Simulation summary

We ran DFT (PBEsol) on Ag12SbSn3 (#25) (-4.5% uniaxial strain along [100], other dimensions held) and found that its electronic DOS in a window of about ±0.4 eV centered on the Fermi energy is 0.239 states/eV per atom, its E(ε) − E(0) is 20.10 meV atom⁻¹ and its tension-positive uniaxial stress is -8.363 GPa.
We ran DFT (PBE) on Ta4CN (P-3) and found that its electronic DOS in a window of about ±0.4 eV centered on the Fermi energy is 0.323 states/eV per atom.
We ran DFT (PBEsol) on BaFe2S3 (#63) (on the lattice of BaFe2Se3) and found that its electronic DOS in a window of about ±0.4 eV centered on the Fermi energy is 0.770 states/eV per atom.
We ran vdW-DF-C09 on Co8NbTa2Ti (#156) and found that its electronic DOS in a window of about ±0.4 eV centered on the Fermi energy is 1.435 states/eV per atom, its DOS spin polarization near EF is -2.49 % and its highest spin magnetic moment among all atomic sites is 0.175 μB.
When B5GaN5P (#156) is calculated with r2SCAN meta-GGA, the electronic DOS in a window of about ±0.4 eV centered on the Fermi energy is 0.246 states/eV per atom.
We ran revTPSS on CoFe2Ni (#99) and found that its electronic DOS in a window of about ±0.4 eV centered on the Fermi energy is 0.957 states/eV per atom, its DOS spin polarization near EF is -67.90 % and its highest spin magnetic moment among all atomic sites is 2.744 μB.
We ran LAK on CoGeNi2Si2 (#6) and found that its electronic DOS in a window of about ±0.4 eV centered on the Fermi energy is 0.256 states/eV per atom.
When HfO8Ti2W (#8) is calculated with LAK, the electronic DOS in a window of about ±0.4 eV centered on the Fermi energy is 0.313 states/eV per atom.
We ran DFT (PBEsol) on S2V (#60) and found that its electronic DOS in a window of about ±0.4 eV centered on the Fermi energy is 0.639 states/eV per atom and its total energy with respect to the P42/mnm structure is -60.65 meV atom⁻¹.
We ran LAK on Ge3Nb5 (#140) and found that its electronic DOS in a window of about ±0.4 eV centered on the Fermi energy is 0.385 states/eV per atom.
When MoS2Se2Sn (#156) (on the lattice of ZrSnS2Se2) is calculated with DFT (PBEsol), the electronic DOS in a window of about ±0.4 eV centered on the Fermi energy is 0.659 states/eV per atom and the highest spin magnetic moment among all atomic sites is 0.001 μB.
When AgCoCu (#156) is calculated with DFT (PBEsol), the electronic DOS in a window of about ±0.4 eV centered on the Fermi energy is 0.847 states/eV per atom and the highest spin magnetic moment among all atomic sites is 1.640 μB.
We ran revTPSS on CdPb3Sn2Te6 (#38) (remark: doubtful) and found that its electronic DOS in a window of about ±0.4 eV centered on the Fermi energy is 0.085 states/eV per atom.
When Fe3Mn3ScSn6 (#183) (+1.5% biaxial strain in the (0001) plane) is calculated with DFT (PBE) (remark: doubtful: the average over energy may be far from the value at the Fermi level itself, and can even change the other way), the electronic DOS in a window of about ±0.4 eV centered on the Fermi energy is 0.709 states/eV per atom.
When As4In8NSb3 (#156) is calculated with BLYP, the electronic DOS in a window of about ±0.4 eV centered on the Fermi energy is 0.107 states/eV per atom.
We ran DFT (PBEsol) on CaO8Pt6Sr (#200) and found that its electronic DOS in a window of about ±0.4 eV centered on the Fermi energy is 0.203 states/eV per atom.
We ran r2SCAN meta-GGA on Pd4Se3S5 (R3) (+0.8% biaxial strain in the (0001) plane) and found that its electronic DOS in a window of about ±0.4 eV centered on the Fermi energy is 0.565 states/eV per atom, its E(ε) − E(0) is 0.935 meV atom⁻¹ and its mean in-plane stress (negative in compression) is 1.047 GPa.
We ran DFT (PBEsol) on BiO2 (#141) and found that its electronic DOS in a window of about ±0.4 eV centered on the Fermi energy is 0.304 states/eV per atom and its ΔE vs. fluorite phase is -32.30 meV atom⁻¹.
When HfSnSe4 (Imma) is calculated with AM05, the electronic DOS in a window of about ±0.4 eV centered on the Fermi energy is 0.281 states/eV per atom.
When Pb2CGe (P3m1) (at 1 GPa) is calculated with DFT-LDA, the electronic DOS in a window of about ±0.4 eV centered on the Fermi energy is 0.380 states/eV per atom.
When C14 TiZn2 (#194) (-3% biaxial strain in the (0001) plane) is calculated with DFT (PBEsol) (remark: doubtful), the electronic DOS in a window of about ±0.4 eV centered on the Fermi energy is 1.074 states/eV per atom.
When Ge4S3SeTe4 (#156) is calculated with r2SCAN meta-GGA, the electronic DOS in a window of about ±0.4 eV centered on the Fermi energy is 0.588 states/eV per atom.
We ran DFT (PBEsol) on CoIrRu (#156) (-0.75% biaxial strain in the (0001) plane) and found that its electronic DOS in a window of about ±0.4 eV centered on the Fermi energy is 1.181 states/eV per atom, its highest spin magnetic moment among all atomic sites is 1.296 μB, its E(ε) − E(0) is 3.555 meV atom⁻¹ and its mean in-plane stress (negative in compression) is -5.905 GPa.
We ran PBE+D3(BJ) on Al3B5As8 (Pm) and found that its electronic DOS in a window of about ±0.4 eV centered on the Fermi energy is 0.239 states/eV per atom.